Simulation summary

PBE+D2 gives a $\mathrm{V_{Zn}}$ (q = 0) center in ordered Mg$_{0.5}$Zn$_{0.5}$O in P-4m2 (32-atom cell) a net μ$_{spin}$ per cell of 2 Bohr magnetons and a largest local magnetic moment (spin contribution) of 0.289 Bohr magnetons.
DFT (PBEsol) gives a $\mathrm{N_{O}}$ center (site 5 of 8) in silicon dioxide in P1 (12.5% N) a net μ$_{spin}$ per cell of 1 Bohr magnetons and a largest local magnetic moment (spin contribution) of 0.522 Bohr magnetons.
r2SCAN meta-GGA predicts that a $\mathrm{V_{Y}}$ (q = 0) center in lanthanum yttrium oxide in P3m1 (30-atom cell) has a net μ$_{spin}$ per cell of 3.001 Bohr magnetons and a largest local magnetic moment (spin contribution) of 0.586 Bohr magnetons.
DFT-LDA gives a $\mathrm{Sr_{K}}$ center in bütschliite K$_2$CaC$_2$O$_6$ (1 in 8) (remark: doubtful: the moment doesn't fit the electron count, so bands are partly filled on this k-mesh) a net μ$_{spin}$ per cell of 0.750 Bohr magnetons and a largest local magnetic moment (spin contribution) of 0.133 Bohr magnetons.
DFT (PBE) predicts that a $\mathrm{V_{As}}$ (q = 0) center (site 2 of 2) in ordered AlP$_{0.25}$As$_{0.75}$ in Amm2 (32-atom cell) (remark: doubtful: the moment doesn't fit the electron count, so bands are partly filled on this k-mesh) has a net μ$_{spin}$ per cell of 0.889 Bohr magnetons and a largest local magnetic moment (spin contribution) of 0.062 Bohr magnetons.
PBE+D3(BJ) gives As substituting for S in Ga2SeS in P63mc (under -1.5% of biaxial strain in the (0001) plane, 1 in 8) (remark: doubtful: the moment doesn't fit the electron count, so bands are partly filled on this k-mesh) a net μ$_{spin}$ per cell of 0.556 Bohr magnetons and a largest local magnetic moment (spin contribution) of 0.064 Bohr magnetons.
DFT (PBE) predicts that a $\mathrm{Ge_{As}}$ center in In$_2$GaP$_2$As in P3m1 (1 in 4) (remark: doubtful) has a net μ$_{spin}$ per cell of 0.186 Bohr magnetons and a largest local magnetic moment (spin contribution) of 0.026 Bohr magnetons.
DFT (PBE) gives a $\mathrm{V_{Zr}}$ (q = 0) center in ordered Hf$_{0.5}$Zr$_{0.5}$Se$_2$ in P-3m1 (24-atom cell) (remark: doubtful: the moment doesn't fit the electron count, so bands are partly filled on this k-mesh) a net μ$_{spin}$ per cell of 0.607 Bohr magnetons and a largest local magnetic moment (spin contribution) of 0.106 Bohr magnetons.
DFT (PBE) predicts that Ag substituting for Cd in LiCdPO4 in C2 (under +1.6% of biaxial strain in the (110) plane, 1 in 5) has a net μ$_{spin}$ per cell of 1 Bohr magnetons and a largest local magnetic moment (spin contribution) of 0.378 Bohr magnetons.
DFT (PBEsol) predicts that a neutral Nb interstitial in Y2TaNbO8 in C2 (24-atom cell) has a net μ$_{spin}$ per cell of 1 Bohr magnetons and a largest local magnetic moment (spin contribution) of 0.311 Bohr magnetons.
HSE06 hybrid DFT gives a $\mathrm{Zr_{Ti}}$ center in TiWCN in P3m1 (25% Zr) (remark: doubtful) a net μ$_{spin}$ per cell of 3.977 Bohr magnetons.
DFT (PBEsol) predicts that a neutral Mn vacancy in ilmenite-type MnNiO3 in R-3 (40-atom cell) has a net μ$_{spin}$ per cell of 7 Bohr magnetons and a largest local magnetic moment (spin contribution) of 2.441 Bohr magnetons.
DFT (PBE) predicts that P substituting for O in layered LiCoO2 in R-3m (1 in 14) has a net μ$_{spin}$ per cell of 0.969 Bohr magnetons and a largest local magnetic moment (spin contribution) of 0.182 Bohr magnetons.
LAK gives a neutral Li interstitial in MnO in R-3m (28-atom cell) (remark: doubtful: the moment doesn't fit the electron count, so bands are partly filled on this k-mesh) a net μ$_{spin}$ per cell of 0.766 Bohr magnetons and a largest local magnetic moment (spin contribution) of 4.427 Bohr magnetons.
DFT (PBEsol) gives a $\mathrm{Ga_{Ge}}$ center in ordered CoGe$_{0.25}$Si$_{0.75}$ in R3 (1 in 4) (remark: doubtful) a net μ$_{spin}$ per cell of 0.243 Bohr magnetons and a largest local magnetic moment (spin contribution) of 0.023 Bohr magnetons.
PBEsol+U predicts that a neutral Li interstitial in Li2CrO4 in Cmcm (28-atom cell) has a net μ$_{spin}$ per cell of 1 Bohr magnetons and a largest local magnetic moment (spin contribution) of 0.628 Bohr magnetons.